Calculated properties

When cubic LaCu<sub>3</sub>Rh<sub>4</sub>O<sub>12</sub> (Im-3) is calculated with r²SCAN+U, the colour CIELAB (L*) is 68, the colour CIELAB (a*) is -3, the colour CIELAB (b*) is 1 and the colour CIELAB (C*) is 3.
When trigonal Ba<sub>2</sub>Rh<sub>4</sub>InSn (P-3m1) is calculated with r²SCAN, the colour CIELAB (L*) is 73, the colour CIELAB (a*) is 3, the colour CIELAB (b*) is 0.00 and the colour CIELAB (C*) is 3.
When LaNi3Cu2 (P6/mmm) is calculated with r²SCAN, the colour CIELAB (L*) is 81, the colour CIELAB (a*) is -1, the colour CIELAB (b*) is 6 and the colour CIELAB (C*) is 6.
We ran r²SCAN on orthorhombic Hf<sub>2</sub>Pd<sub>3</sub> (Cmcm) and found that its colour CIELAB (L*) is 67, its colour CIELAB (a*) is 0.00, its colour CIELAB (b*) is 4 and its colour CIELAB (C*) is 4.
When BaN (C2/m) is calculated with r²SCAN+rVV10, the colour CIELAB (L*) is 55, the colour CIELAB (a*) is 8, the colour CIELAB (b*) is 7 and the colour CIELAB (C*) is 11.
We ran r²SCAN on tetragonal MgZnAl<sub>2</sub> (I-4m2) and found that its colour CIELAB (L*) is 94, its colour CIELAB (a*) is -1, its colour CIELAB (b*) is 0.00 and its colour CIELAB (C*) is 1.
We ran r²SCAN on orthorhombic Ca<sub>3</sub>IrAg<sub>2</sub> (Cmmm) and found that its colour CIELAB (L*) is 84, its colour CIELAB (a*) is -1, its colour CIELAB (b*) is 9 and its colour CIELAB (C*) is 9.
We ran r²SCAN on tetragonal CrMnFe<sub>2</sub>N (P4/mmm) and found that its colour CIELAB (L*) is 76, its colour CIELAB (a*) is -1, its colour CIELAB (b*) is 0.00 and its colour CIELAB (C*) is 1.
We ran r²SCAN on hexagonal CaPtP (P-6m2) and found that its colour CIELAB (L*) is 79, its colour CIELAB (a*) is -1, its colour CIELAB (b*) is 12 and its colour CIELAB (C*) is 12.
We ran r²SCAN on monoclinic YSc<sub>5</sub>S<sub>6</sub> (C2/m) and found that its colour CIELAB (L*) is 85, its colour CIELAB (a*) is -5, its colour CIELAB (b*) is 44 and its colour CIELAB (C*) is 44.
We ran r²SCAN on Zr4ZnSi (P4/mcc) and found that its colour CIELAB (L*) is 79, its colour CIELAB (a*) is 1, its colour CIELAB (b*) is 5 and its colour CIELAB (C*) is 5.
We ran r²SCAN+rVV10 on monoclinic La<sub>4</sub>Sb<sub>2</sub>AsTe (P2/m) and found that its colour CIELAB (L*) is 65, its colour CIELAB (a*) is -1, its colour CIELAB (b*) is -1 and its colour CIELAB (C*) is 2.